Calculated properties

At the r2SCAN ΔSCF on r2SCAN+rVV10 geometries level, a surface F atom (bonded to 2 Hf; 1.6 Å below the adsorbate-free surface's top heavy atom) beside intact adsorbed WF6 on am-HfO2 with a surface F concentration of 6.7 at./nm² (adsorbate coverage of 0.84 per nm²) (remark: its lab check passed, but had no case like this; one small patch, and a learned potential made the glass; the surface is metastable, as it has a lower form; a bond of the surface opens) shows a F 1s core ionization energy (relative to the vacuum level of the surface with no adsorbate, calibrated using one experimental peak) of 690.99 eV.